With rev-vdW-DF2, we obtain for Al(CH3)BrCl* ⟶ Al(CH3)Cl* + Br* at the Al-terminated (110) facet of γ-phase TiAl a Al-Br distance in the transition state (breaking bond) of 3.18 Å, a magnitude of the transition state's imaginary frequency (rigid slab) of 40 cm-1, a net Bader charge on the adsorbate in the transition state of -1.24 e and a zero-point correction to the forward barrier of -0.01 eV.
With rev-vdW-DF2, we obtain for the conversion of Al(CH3CH(CH2)CH3)Br2(ad) to Al(CH3CH(CH2)CH3)Br(ad) + Br(ad) on the mixed Al/Sc termination of Al3Sc(111) a Al-Br distance in the transition state (breaking bond) of 3.25 Å, a magnitude of the transition state's imaginary frequency (rigid slab) of 29 cm-1, a net Bader charge on the adsorbate in the transition state of -0.99 e and a zero-point correction to the forward barrier of 0.00 eV.
With rev-vdW-DF2, we obtain for Al(N(CH3)2)2Br(ad) → Al(N(CH3)2)2(ad) + Br(ad) on Al3Ti(110) (Al-terminated) a Al-Br distance in the transition state (breaking bond) of 3.15 Å, a magnitude of the transition state's imaginary frequency (rigid slab) of 41 cm-1, a net Bader charge on the adsorbate in the transition state of -1.40 e and a zero-point correction to the forward barrier of -0.03 eV.
With rev-vdW-DF2, we obtain for splitting of chemisorbed AlHBr2 into adsorbed AlHBr and a bromine adatom on Al-terminated Al3Ta(110) a Al-Br distance in the transition state (breaking bond) of 4.92 Å, a magnitude of the transition state's imaginary frequency (rigid slab) of 18 cm-1, a net Bader charge on the adsorbate in the transition state of -1.16 e and a zero-point correction to the forward barrier of -0.02 eV.
With rev-vdW-DF2, we obtain for the reaction AlBr3* → AlBr2* + Br* on Mo(111) a Al-Br distance in the transition state (breaking bond) of 3.63 Å, a magnitude of the transition state's imaginary frequency (rigid slab) of 39 cm-1, a net Bader charge on the adsorbate in the transition state of -0.65 e and a zero-point correction to the forward barrier of -0.01 eV.